When Rb2MgO2 (space group Ibam) is calculated with DFT-PBEsol, the polycrystalline transverse sound velocity is 1.746 km/s and the Debye temperature Θ_D from the average sound velocity is 220.7 K.